Simulation summary

Compound, Case, Functional, Remark, ΔH_r(T = 298 K) [kJ mol⁻¹]
gas-phase reaction HCl + Si(NH2)4 → NH3 + SiCl(NH2)3, second reactant: a molecular model of an amino group; surface modeled: silicon nitride, r2SCAN-D4//ωB97X-D3(BJ), not checked against measurements, -43.3
gas-phase reaction CH3CH(CH3)NC(CH3)NC(CH3)CH3 → CH3C(CH3)NC(CH3)N + CH3CHCH3, -, RPBE//PBE0-D3(BJ), not checked against measurements, 255.3